DFT results

1. monoclinic InGaZnO₄ (space group No. 10), Zn on the Ga site complexed with Sn at the Ga position, with its cations ordered, net spin 1 μB at charge +1 and 0 μB at charge 0: r2SCAN (remark: one charge would lose its carrier to a band; depends on the cell's size; such barriers missed their lab check, and real ones can be far lower) classical e⁻ capture barrier (CCD curve crossing, q_initial = +1) 1.44 eV, height of the crossing point above the initial-state minimum in the configuration coordinate diagram, hole capture at q = 0 0.13 eV
2. ZnO, O vacancy complexed with S at the O position, net spin 0 μB at charge +2 and 1 μB at charge +1, in a metastable form at charge +1: HISS (remark: one charge is never the lowest (negative U); from an extrapolated curve; such barriers missed their lab check, and real ones can be far lower) classical e⁻ capture barrier (CCD curve crossing, q_initial = +2) 0.03 eV, Marcus-theory energy barrier to electron capture, initial charge +2 0.04 eV, nonradiative hole capture barrier in the Marcus approximation, charge state +1 before capture 0.31 eV
3. 4H-SiC, O at the C position complexed with N at the C position, on the hexagonal site of C and the quasi-cubic site of C, net spin 1 μB at charge 0 and 0 μB at charge -1, in a metastable form at charge 0: DD-r2SCAN (remark: one charge is never the lowest (negative U); it has rearranged away from the named sites; one vibration describes it poorly; from an extrapolated curve; such barriers missed their lab check, and real ones can be far lower) classical e⁻ capture barrier (CCD curve crossing, q_initial = 0) 0.17 eV, Marcus-theory energy barrier to electron capture, initial charge 0 0.01 eV, nonradiative hole capture barrier in the Marcus approximation, charge state -1 before capture 1.22 eV
4. wurtzite GaN (space group P63mc), O on N's site next to interstitial H, net spin 0 μB at charge +2 and 1 μB at charge +1, in a metastable form at charge +2: r2SCAN (remark: one charge is never the lowest (negative U); the pair isn't bound at some charges; from an extrapolated curve; such barriers missed their lab check, and real ones can be far lower) classical e⁻ capture barrier (CCD curve crossing, q_initial = +2) 0.18 eV, Marcus-theory energy barrier to electron capture, initial charge +2 0.19 eV, nonradiative hole capture barrier in the Marcus approximation, charge state +1 before capture 0.41 eV